Calculated properties

Mg$_{3}$La$_{3}$Cu$_{3}$As$_{5}$P in P31m, #157 by WC (remark: doubtful: it includes the strain energy of another functional's geometry) → alloy formation enthalpy from the P3m1 parent compounds MgLaCuP$_{2}$ and MgLaCuAs$_{2}$ 5.764 meV/atom
MgLaCuAsP in Cm by PBE0 (remark: doubtful: it includes the strain energy of another functional's geometry) → alloy formation enthalpy from the P3m1 parent compounds MgLaCuP$_{2}$ and MgLaCuAs$_{2}$ 4.996 meV/atom